Q: What does LAK give for K4MgP2 in R-3m?
A: The formation enthalpy is -0.48 eV/atom.

Q: What does r2SCAN+U give for Ni₃(PO₄)₂ in P2₁/c?
A: The magnetization M is 0.00 μB/atom.

Q: What does PBEsol+DMFT at 600 K with a fixed double counting give for Fe₂AlC in P6₃/mmc (double counting: fixed, bands: pbesol, kelvin: 600)?
A: The magnetic-ion contribution to the states at the poorer edge of the DMFT gap (0 if there is no gap or a wide band sets it) is 0.00 %.

Q: What does r2SCAN give for Ga7Ge2 in P-1?
A: The average volume per atom is 20.1 A^3/atom.

Q: What does r2SCAN+rVV10 give for Ni₂Au₂Se₅ in P2₁/m (remark: the magnetic order is undecided)?
A: The maximum magnetic moment on an individual atom is 0.70 Bohr magnetons, the μ0M is 0.02 T and the unsigned degree of spin polarisation at EF is 33 %.

Q: What does r2SCAN+rVV10 give for OsSb₂O₇ in Cc?
A: The density is 7.82 g/cc, the energy above the convex hull of competing phases is 30 meV/atom, the cohesive energy is 4.77 eV/atom and the N(EF) is 0.08 per eV per atom.

Q: What does r2SCAN give for VRh₂Pt in P4/mmm?
A: The magnetization M is 0.00 μB/atom.

Task: estimate the r2SCAN+U result for La₂NiMnO₆ in P1̄.
Answer: formation enthalpy -2.75 eV/atom